Simulation summary

Ca₂Pd₄CuGa₃ [P4̄m2, no. 115]; r²SCAN (remark: metallic, and in good metals electrons carry most of the heat); bulk modulus divided by modulus of rigidity: 4.01; longitudinal sound velocity: 4.30 km/s; transverse sound velocity: 1.86 km/s; average sound speed v_avg: 2.10 km/s; characteristic Debye temperature Θ: 238 K; κph,min: 0.64 W/mK
Sr₃Cu₂Sn₇ [Cmmm, no. 65]; r²SCAN; mean atomic volume: 26.6 Å³/atom
Sc₂MgTiO [P4/mmm, no. 123]; r²SCAN; density of states at the Fermi level: 0.37 per eV per atom
ordered Mg₀.₉₃₇₅Zn₀.₀₆₂₅ [P6̄m2, no. 187]; r²SCAN; density of states at the Fermi level: 0.34 per eV per atom